{"compound": "NdClF₂", "space_group": "R3̄m, No. 166", "method": "HSE", "remark": "4f levels left out", "calculated minimum direct band gap [eV]": 7.18}